Computed values

non-crystalline GaF3, reaction Ga(CH3)2* + F* + Al(CH3)3(g) → Ga(CH3)3* + AlF(CH3)2(g) at a top Ga atom (originally bonded to 5 F), 1.39 nm² slab cell by ωB97M-V//r2SCAN+rVV10 (remark: not checked against measurements; a state may be metastable; one site of one small amorphous model) => reaction energy for uptake of the ligand -0.56 eV